Calculated properties

solid Co(C5Me5)2 (molecular crystal, space group Cmce, 2 formula units per primitive cell) was studied in r²SCAN+rVV10//rev-vdW-DF2 (remark: the same calculation in rev-vdW-DF2 missed its lab check on differences between like compounds; melting and decomposition are ignored; the crystal has an imaginary mode; a very soft mode may overstate the entropy and pressure), where its decimal logarithm of the saturated vapour pressure in Pa at 25 °C equals -4.3, its decimal logarithm of the saturated vapour pressure in Pa at 100 °C equals -0.2, its decimal logarithm of the saturated vapour pressure in Pa at 150 °C equals 1.7, its decimal logarithm of the saturated vapour pressure in Pa at 200 °C equals 3.2 and its temperature for a sublimation pressure of 1 Torr equals 435 K. Within r²SCAN-D4//rev-vdW-DF2, solid Sn(iPr-amd)2 (molecular crystal, space group Pbca, 8 formula units per primitive cell) (remark: the same calculation in rev-vdW-DF2 missed its lab check on differences between like compounds; melting and decomposition are ignored; this method overstates metal-organics' vapor pressures, on average over tenfold) is found to have a decimal logarithm of the saturated vapour pressure in Pa at 25 °C of -1.8, a decimal logarithm of the saturated vapour pressure in Pa at 100 °C of 2.0, a decimal logarithm of the saturated vapour pressure in Pa at 150 °C of 3.8, a decimal logarithm of the saturated vapour pressure in Pa at 200 °C of 5.2 and a temperature for a sublimation pressure of 1 Torr of 375 K.